First-principles data

| Crystal | Case | Method | Remark | Result |
|---|---|---|---|---|
| Si(110):H with one Si–H bond per top-layer atom | reaction Si-H* + SiHCl3 → Si-Cl* + SiH2Cl2, cell footprint 1.25 nm² | ωB97M-V//r2SCAN+rVV10 | r2SCAN+rVV10 missed its lab check on barriers | activation barrier (from the adsorbed state) 2.10 eV; transition-state energy (relative to the separated reactants) 1.75 eV |
| model SiOCH (amorphous SiO2, methylated, Si-CH3: 2.8/nm², OH: 1.4/nm²) after the step MoCl5 + O-H* → O-MoCl4* + HCl | reaction MoCl4* + H2 → MoHCl3* + HCl, cell footprint 1.45 nm² | r2SCAN+rVV10 | not checked against measurements; from a constrained structure, not a true saddle; one patch of a glass that a learned potential made; the reference surface relaxed to a lower form; the slab may have a lower form | activation barrier (from the adsorbed state) 0.77 eV; transition-state energy (relative to the separated reactants) 0.74 eV |
| otherwise clean 1 ML Ge/Si(001)-(2×1) | reaction PHC(CH3)3* → PC(CH3)3* + H* (decomposition of an adsorbed fragment; the group's H moves to a surface Ge atom that is three or more bonds from its site, and its P atom bonds to a surface Ge atom that is two bonds from its site) at the two atoms of one dimer (Ge-PHC(CH3)3 and Ge-H), cell cross-section 2.36 nm² parallel to the surface | HSE06-D3(BJ)//r2SCAN+rVV10 | r2SCAN+rVV10 missed its lab check on barriers | activation barrier 1.47 eV; reverse barrier 1.21 eV |